[DFT (r2SCAN)] S at the Σ5 [001] symmetric tilt grain boundary with (210) boundary plane in fcc Rh, interstitial solute, 1.24×10¹⁴ atoms/cm²: minimum S–Rh separation = 2.19 Å, Bader-analysis charge state of the sulfur solute (negative = electrons gained) = -0.29 e, grain boundary expansion relative to the clean boundary, measured along the boundary normal = 0.15 Å